First-principles data

We ran r²SCAN on ordered Zr0.5Ti0.5Co (space group P4/mmm) (P4/mmm order with 33% unlike pairs) (remark: doubtful: the cells may be in different spin or electronic states, so their differences needn't come from the stated change) and found that its ρ_calc is 7.518 g/cm³ and its ⟨d_NN⟩ is 2.581 Å. When Ga2Al4N5As (space group P3m1) is calculated with PET-OMat-S (machine-learned potential), the bulk modulus is 142 GPa. When BaSr2Ag3O6 (space group C2/m) is calculated with LDA, the enthalpy of formation is -1.9 eV atom⁻¹. We ran r²SCAN on ordered Sn0.0625Ge0.875Si0.0625 (space group P3m1) and found that its calculated VBM–CBM gap is 0.0 eV.